Simulation summary

## 4H-SiC (P63mc, no. 186), pair made of arsenic on the silicon site and interstitial hydrogen (As(Si)–H(i)), 4H polytype, charge 0, Cs symmetry, local vibrational mode: the 3rd highest of 3
r²SCAN results
harmonic vibrational wavenumber: 1438 cm⁻¹
ω_harm (defect H → D): 1064 cm⁻¹

## H-passivated Ge(001)-2×1, band of the bend of H bonded to two Ge (mixed with the bend of GeH bonded to two Ge; the lower in wavenumber of 2 such; one mode per cell) at the reacting site after the step H* + H* → H2(g) (with both atoms from the first of two neighbouring top atoms that aren't dimerised (GeH-H and GeH-H); each site atom also has an outer H), 2.6 nm² cell
rev-vdW-DF2 results
remark: the product may have lower forms
ω_harm: 501 cm⁻¹

## α-Al2O3 (R-3c), C on Al's site next to N on O's site, charge 0, C1 symmetry, local vibrational mode: the 3rd highest of 3
PBEsol at r2SCAN's lattice results
remark: its lab check passed, but had no case like this
harmonic vibrational wavenumber: 980 cm⁻¹

## α-quartz SiO2 (P3221, no. 154), pair made of magnesium on the silicon site and interstitial hydrogen (Mg(Si)–H(i)), charge -1, C1 symmetry, local vibrational mode: the highest of 3, mainly a stretch of O-H
PBEsol at r2SCAN's lattice results
vibrational wavenumber in the harmonic approximation using a cell with 72 sites and a single k point: 3141 cm⁻¹

## gaseous TiBr3⁻, triplet, anion of: titanium tribromide
ωB97X-D3(BJ) results
harmonic vibrational frequency of mode 1 of 6 (ascending order): 52 cm⁻¹
harmonic vibrational frequency of mode 2 of 6 (ascending order): 56 cm⁻¹
harmonic vibrational frequency of mode 3 of 6 (ascending order): 82 cm⁻¹
harmonic vibrational frequency of mode 4 of 6 (ascending order): 175 cm⁻¹
harmonic vibrational frequency of mode 5 of 6 (ascending order): 293 cm⁻¹
harmonic vibrational frequency of mode 6 of 6 (ascending order): 326 cm⁻¹

## c-In2O3, pair made of nitrogen on the oxygen site and silicon on the indium site (NO–SiIn), charge +3, C1 symmetry, local vibrational mode: the 3rd highest of 6
HSE06 at r2SCAN's lattice results
remark: its lab check passed, but had no case like this
harmonic vibrational wavenumber: 756 cm⁻¹

## monoclinic HfO2 (P21/c), C on O's site next to Ta on Hf's site, charge +3, at a 3-fold site of O, C1 symmetry, local vibrational mode: the only one, mainly a stretch of Ta-C
PBEsol at r2SCAN's lattice results
remark: its lab check passed, but had no case like this; the structure may be metastable in r2SCAN
harmonic vibrational wavenumber: 904 cm⁻¹

## otherwise H-terminated Si(001)-2×1, band of the rock of GeH3 bonded to Si (mixed with the motion of the slab's own bonds; 4 modes per cell) at the reacting site after the step Ge2H6(g) → GeH3* + GeH3* (at the two atoms of one dimer (bare Si and bare Si)), 2.4 nm² cell
rev-vdW-DF2 results
remark: the product may have lower forms
intensity-weighted band center in the harmonic approximation: 455 cm⁻¹

## ordered Hf0.5Zr0.5O2 (Pc, no. 7), pair made of yttrium on the hafnium site and interstitial hydrogen (Y(Hf)–H(i)), polar orthorhombic phase, Hf and Zr in alternate (001) planes, charge -2, C1 symmetry, local vibrational mode: the 3rd highest of 3
RPBE at r2SCAN's lattice results
harmonic vibrational wavenumber: 1072 cm⁻¹

## β-Si3N4(0001) functionalized with NH2 at 6.0/nm² and NH at 6.0/nm², band of the symmetric N-H stretch of weakly hydrogen-bonded NH2 bonded to Si (5 modes per cell) at the reacting site before the step N-H* + Hf(NMe2)4 → N-Hf(NMe2)3* + HNMe2, 1.5 nm² cell
rev-vdW-DF2 results
remark: such values missed their lab check in r2SCAN+rVV10
intensity-weighted band center in the harmonic approximation: 3392 cm⁻¹

## AlN(10-10), with one NH2 on each top Al and one H on each top N, band of the umbrella of CH3 bonded to C (mixed with the wag of CH2 bonded to C and N; 4 modes per cell) at the reacting site after the step N-H* + Hf(NEtMe)4 → N-Hf(NEtMe)3* + HNEtMe, 0.9 nm² cell
r2SCAN+rVV10 results
remark: noisy force constants; the product may have lower forms
intensity-weighted band center in the harmonic approximation: 1381 cm⁻¹

## gaseous SOF, name: fluorooxosulfur
ωB97X-D3(BJ) results
harmonic vibrational frequency of mode 1 of 3 (ascending order): 409 cm⁻¹
harmonic vibrational frequency of mode 2 of 3 (ascending order): 794 cm⁻¹
harmonic vibrational frequency of mode 3 of 3 (ascending order): 1273 cm⁻¹

## gaseous SnO(OH)⁻, singlet, anion of: hydroxooxotin
ωB97X-D3(BJ) results
harmonic vibrational frequency of mode 1 of 6 (ascending order): 199 cm⁻¹
harmonic vibrational frequency of mode 2 of 6 (ascending order): 478 cm⁻¹
harmonic vibrational frequency of mode 3 of 6 (ascending order): 491 cm⁻¹
harmonic vibrational frequency of mode 4 of 6 (ascending order): 776 cm⁻¹
harmonic vibrational frequency of mode 5 of 6 (ascending order): 801 cm⁻¹
harmonic vibrational frequency of mode 6 of 6 (ascending order): 3826 cm⁻¹

## gaseous CoOF⁻, quartet, anion of: fluorooxocobalt
ωB97X-D3(BJ) results
harmonic vibrational frequency of mode 1 of 4 (ascending order): 152 cm⁻¹
harmonic vibrational frequency of mode 2 of 4 (ascending order): 155 cm⁻¹
harmonic vibrational frequency of mode 3 of 4 (ascending order): 541 cm⁻¹
harmonic vibrational frequency of mode 4 of 4 (ascending order): 905 cm⁻¹

## gaseous SbHBr2, name: dibromohydridoantimony
ωB97X-D3(BJ) results
harmonic vibrational frequency of mode 1 of 6 (ascending order): 85 cm⁻¹
harmonic vibrational frequency of mode 2 of 6 (ascending order): 270 cm⁻¹
harmonic vibrational frequency of mode 3 of 6 (ascending order): 274 cm⁻¹
harmonic vibrational frequency of mode 4 of 6 (ascending order): 628 cm⁻¹
harmonic vibrational frequency of mode 5 of 6 (ascending order): 646 cm⁻¹
harmonic vibrational frequency of mode 6 of 6 (ascending order): 2009 cm⁻¹

## hydroxylated wurtzite ZnO(0001), with 5.6 bridging OH per nm², band of the bend of OH bonded to three Zn (the lower in wavenumber of 2 such; one mode per cell) at the reacting site before the step O-H* + SiMe3(NMe2) → O-SiMe3* + HNMe2, 1.1 nm² cell
GGA-PBEsol results
remark: such values missed their lab check in r2SCAN+rVV10; the slab has an unscreened polarization field; less sure, as it couples to atoms that were held
ω_harm: 432 cm⁻¹

## gaseous PFBr2, name: dibromofluorophosphine
ωB97X-D3(BJ) results
harmonic vibrational frequency of mode 1 of 6 (ascending order): 129 cm⁻¹
harmonic vibrational frequency of mode 2 of 6 (ascending order): 226 cm⁻¹
harmonic vibrational frequency of mode 3 of 6 (ascending order): 266 cm⁻¹
harmonic vibrational frequency of mode 4 of 6 (ascending order): 440 cm⁻¹
harmonic vibrational frequency of mode 5 of 6 (ascending order): 449 cm⁻¹
harmonic vibrational frequency of mode 6 of 6 (ascending order): 849 cm⁻¹

## InGaZnO4 (P2/m, no. 10), pair made of magnesium on the zinc site and interstitial hydrogen (Mg(Zn)–H(i)), Ga and Zn ordered in rows, charge +1, C1 symmetry, local vibrational mode: the 2nd highest of 3, a bend or wag of H across its bond to O
PBEsol at r2SCAN's lattice results
harmonic vibrational wavenumber: 863 cm⁻¹

## periclase (MgO), pair made of the magnesium vacancy and interstitial hydrogen (V(Mg)–H(i)), charge -1, C4v symmetry, local vibrational mode: the highest of 2, mainly a stretch of O-H
HSE06 at r2SCAN's lattice results
harmonic vibrational wavenumber: 3552 cm⁻¹

## m-ZrO2, pair made of nitrogen on the oxygen site and nitrogen on the oxygen site (NO–NO), charge +4, at a 3-fold site of O, C1 symmetry, local vibrational mode: the only one, mainly a stretch of N-N
r²SCAN results
remark: its lab check passed, but had no case like this
harmonic vibrational wavenumber: 2264 cm⁻¹
ω_harm (¹⁴N → ¹⁵N at both defect N sites): 2188 cm⁻¹

## gaseous AsO2Cl⁻, doublet, anion of: chlorodioxoarsenic
ωB97X-D3(BJ) results
harmonic vibrational frequency of mode 1 of 6 (ascending order): 191 cm⁻¹
harmonic vibrational frequency of mode 2 of 6 (ascending order): 222 cm⁻¹
harmonic vibrational frequency of mode 3 of 6 (ascending order): 306 cm⁻¹
harmonic vibrational frequency of mode 4 of 6 (ascending order): 324 cm⁻¹
harmonic vibrational frequency of mode 5 of 6 (ascending order): 887 cm⁻¹
harmonic vibrational frequency of mode 6 of 6 (ascending order): 911 cm⁻¹

## gaseous IrOCl2⁺, singlet, cation of: dichlorooxoiridium
ωB97X-D3(BJ) results
harmonic vibrational frequency of mode 1 of 6 (ascending order): 139 cm⁻¹
harmonic vibrational frequency of mode 2 of 6 (ascending order): 169 cm⁻¹
harmonic vibrational frequency of mode 3 of 6 (ascending order): 176 cm⁻¹
harmonic vibrational frequency of mode 4 of 6 (ascending order): 469 cm⁻¹
harmonic vibrational frequency of mode 5 of 6 (ascending order): 484 cm⁻¹
harmonic vibrational frequency of mode 6 of 6 (ascending order): 1165 cm⁻¹

## Ru(0001) (clean), band of the B-F stretch of F bonded to B (one mode per cell) at the reacting site before the step F* + BF2* → BF3 (earlier: BF3 dissociates at its bond to F), 1.0 nm² cell
GGA-PBEsol results
remark: such values missed their lab check in r2SCAN+rVV10
ω_harm: 1218 cm⁻¹

## gaseous HfBr2⁺, doublet, cation of: hafnium dibromide
ωB97X-D3(BJ) results
harmonic vibrational frequency of mode 1 of 3 (ascending order): 66 cm⁻¹
harmonic vibrational frequency of mode 2 of 3 (ascending order): 306 cm⁻¹
harmonic vibrational frequency of mode 3 of 3 (ascending order): 322 cm⁻¹

## gaseous VO2Cl⁺, doublet, cation of: chlorodioxovanadium
ωB97X-D3(BJ) results
harmonic vibrational frequency of mode 1 of 6 (ascending order): 174 cm⁻¹
harmonic vibrational frequency of mode 2 of 6 (ascending order): 222 cm⁻¹
harmonic vibrational frequency of mode 3 of 6 (ascending order): 256 cm⁻¹
harmonic vibrational frequency of mode 4 of 6 (ascending order): 556 cm⁻¹
harmonic vibrational frequency of mode 5 of 6 (ascending order): 665 cm⁻¹
harmonic vibrational frequency of mode 6 of 6 (ascending order): 1098 cm⁻¹

## gaseous WH2, name: tungsten dihydride
ωB97X-D3(BJ) results
harmonic vibrational frequency of mode 1 of 3 (ascending order): 660 cm⁻¹
harmonic vibrational frequency of mode 2 of 3 (ascending order): 1934 cm⁻¹
harmonic vibrational frequency of mode 3 of 3 (ascending order): 1951 cm⁻¹

## CaF2 (Fm-3m), O on F's site next to interstitial H, charge 0, C3v symmetry, local vibrational mode: the highest of 2, mainly a stretch of O-H
RPBE at r2SCAN's lattice results
harmonic vibrational wavenumber: 3684 cm⁻¹